{"compound": "AlSi31(100) surface", "space_group": "No. 217", "method": "r2SCAN", "surface energy [J/m2]": 1.47}